Calculated properties

r2SCAN meta-GGA predicts that La3YSc4Sb4 in I4mm (strained +5.4% in shear between [001] and [100]) has a mean distance to the nearest neighbour of 3.099 Å, a shortest distance from Sc to its first shell of neighbours of 3.025 Å and a longest distance from Sc to its first shell of neighbours of 3.183 Å.